Compound & Case & Functional & Remark & Proportion of the band due to the named motion [%] \\
\hline
hydroxylated α-cristobalite SiO2(101) (single silanols, 4.9 OH/nm²) & band of the Zr-O stretch of OH bonded to Hf and Zr (mixed with the Hf-O stretch of O bonded to Hf and Zr; one mode per cell) at the reacting site after the step Zr-O-H* + Hf(NMe2)4 → Zr-O-Hf(NMe2)3* + HNMe2 (earlier: ZrCl4 binds at O-H and loses Cl as HCl, then H2O replaces the grafted group's Cl with OH, releasing HCl (three times)), computational cell 1.6 nm² in area & r2SCAN+rVV10 & the product may have lower forms; less sure, as it couples to atoms that were held & 34 \\